Formula	Case	Theory	Remark	net GPC (Nb, 300 °C) [atoms/nm²]	net GPC (Si, 300 °C) [atoms/nm²]	net GPC (Nb, 400 °C) [atoms/nm²]	net GPC (Si, 400 °C) [atoms/nm²]
thermal ALD of NbSi2 on Si-terminated NbSi2(10-12) from NbBr5, then SiH3CH3	doses: 10 Pa for 2 s then 100 Pa for 10 s, with 5 s purges	a mean-field microkinetic model on rev-vdW-DF2 (worse than guessing on published processes)	this model missed its lab check; some by-products' volatility is assumed; saturation is unsure, as dense layers rebuild the surface; etching, with solid C favoured; that may be false, as this functional puts deposition too far uphill; the amount may depend on the film's assumed reach	-5.0	-10	-5.0	-10